Calculated properties

At the RPBE on rescaled r2SCAN geometries level, one additional N atom incorporated in an amorphous Ta50C25N25 matrix (one simulation cell, preferred (lowest-energy) site, with Ta at 2.02, 2.06, 2.12, 2.27, 2.58 Å, ZPE neglected) (remark: not checked against measurements; a cell of the glass isn't fully settled; a most stable site has a host atom moved to another place, and a lower one may have been missed; a learned potential made the glass) shows a solution energy E_s per dissolved atom at the energetically preferred site, from N2 gas of -1.53 eV.